Calculated properties

We ran PBEsol on InAuZr₂ in I4/mmm, No. 139 and found that its magnetic moment per atom is 0.00 μB per atom. We ran r²SCAN on palladium ditelluride in P3̄m1, No. 164 and found that its magnetic moment per atom is 0.00 μB per atom. When NaTiO₅As in Pna2₁, No. 33 is calculated with r²SCAN, the magnetic moment per atom is 0.00 μB per atom. We ran r2SCAN+rVV10 on orthorhombic ruthenium ditelluride and found that its magnetic moment per atom is 0.00 μB per atom. When Bi2BrCl7 in Imm2 is calculated with r2SCAN+rVV10, the magnetic moment per atom is 0.00 μB per atom. When Ga₂Mn₂O₇ in Fd3̄m, No. 227 is calculated with r2SCAN+U, the magnetic moment per atom is 0.55 μB per atom. When Au₂MgO₄ in P2/m, No. 10 is calculated with r²SCAN, the magnetic moment per atom is 0.00 μB per atom. We ran r²SCAN on AlHoLaLi in F4̄3m, No. 216 (remark: 4f moments left out) and found that its magnetic moment per atom is 0.00 μB per atom. When CsAuCd4As2 in R-3m is calculated with r²SCAN, the magnetic moment per atom is 0.00 μB per atom. We ran PBE on Zn₂MgY₂ in Cmmm, No. 65 and found that its magnetic moment per atom is 0.00 μB per atom. When RbHClF in Pmn2₁, No. 31 is calculated with r²SCAN, the magnetic moment per atom is 0.00 μB per atom. We ran r2SCAN+D4 on ordered ZrTe₂.₅S₀.₅ in Pm, No. 6 and found that its magnetic moment per atom is 0.00 μB per atom. When BaB2O4 in R3c is calculated with r²SCAN, the magnetic moment per atom is 0.00 μB per atom. When NaScTi2O6 in P21/m is calculated with HSE06, the magnetic moment per atom is 0.00 μB per atom. We ran r2SCAN+rVV10 on RbNaCrO4 in Cmcm and found that its magnetic moment per atom is 0.00 μB per atom. When Ta₂Be₂MgN₄ in R3̄m, No. 166 is calculated with r2SCAN+rVV10, the magnetic moment per atom is 0.00 μB per atom.